Simulation summary

r2SCAN+rVV10//rev-vdW-DF2 gives H–P bond cleavage in adsorbed PH, leaving H* and P*, on Mo3Si(110) with Si termination (remark: the same calculation in rev-vdW-DF2 missed its lab check) a transition-state energy relative to the adsorbed reactant of 0.23 eV.